Simulation summary

With r2SCAN, we obtain for SmNi2Si2 [I4/mmm] a bulk modulus B of 142 GPa.
Calculations on lanthanum cobalt rhenium oxide (La5CoRe3O16) [P-1] with r2SCAN+U shifted to the HSE06 gap yield a calculated blueshift of the absorption onset from the bandgap of 0.14 eV, an absorption threshold for vertical transitions at α = 10 μm⁻¹ of 2.12 eV, a linear absorption coefficient (direct transitions, 589 nm) of 8.1 per μm and an ideal PCE at 0.5 μm absorber thickness (direct transitions only) of 26.9 %.
Calculations on Ba2TeS [Pmmn] with r2SCAN+rVV10 yield an average net Bader charge per Ba atom of 1.44 e, an average net Bader charge per Te atom of -1.39 e and an average net Bader charge per S atom of -1.48 e.
With r2SCAN+rVV10, we obtain for C8H10BaN4O8 [P-1] an average net Bader charge per Ba atom of 1.73 e, an average net Bader charge per C atom of 1.14 e, an average net Bader charge per O atom of -1.28 e, an average net Bader charge per N atom of -1.36 e and an average net Bader charge per H atom of 0.48 e.
With r2SCAN, we obtain for Hg2P2O7·2H2O [P-1] an electron effective mass at 20° from the normal to the ab plane of 0.48 mₑ, a me* at 22° from [1−11] of 0.53 mₑ and a me* at 16° from [110] of 0.58 mₑ.
With r2SCAN+rVV10, we obtain for rubidium palladium phosphide (Rb2Pd3P2) [C2] an Im ε_inter at ħω = 3 eV of 6.0 and an Im ε_inter at ħω = 5 eV of 4.3.
Calculations on defect chalcopyrite cadmium thiogallate [I-4] with r2SCAN yield an elastic modulus c11 of 63.7 GPa, an elastic modulus c12 of 28.7 GPa, an elastic modulus c13 of 37.0 GPa, an elastic modulus c33 of 60.0 GPa, an elastic modulus c44 of 35.1 GPa and an elastic modulus c66 of 30.3 GPa.
Calculations on CrZn6 [Fm-3m] with r2SCAN yield a slope of ln(magnetic moment) vs. ln(volume) of 1.37 and a bulk modulus B of 83.3 GPa.
With r2SCAN, we obtain for Mg14AlSn [Amm2] a mean Bader atomic volume of magnesium of 15.2 Å3, a mean Bader atomic volume of aluminum of 49.0 Å3 and a mean Bader atomic volume of tin of 48.7 Å3.
Calculations on MgZnTeSe [R3m] with GW (G₀W₀@r2SCAN) yield a calculated VBM–CBM gap of 3.09 eV.
With r2SCAN+rVV10, we obtain for hydrazine bisborane (H10B2N2) [Pc] a hydrostatic pressure coefficient of the energy gap of -7.8 meV/GPa, a calculated band-gap deformation potential dE_g/d ln V of 0.13 eV, a calculated volume deformation potential of the minimum direct band gap of 0.10 eV and a bulk modulus B of 16.6 GPa.
Calculations on actinium magnesium phosphide (AcMg3P3) [R-3] with r2SCAN+rVV10 yield an energy spacing of the two uppermost valence bands of 0.02 eV.